intermetallic Nb6Ni7, (10-11) slab, film thickness ~8 Å by GGA-PBEsol => calculated band gap 0.00 eV